Calculated properties

## Ba2SrAs2 in P-3m1
vdW-DF2 results
remark: without LO-TO splitting
ω_max(Γ): 134 1/cm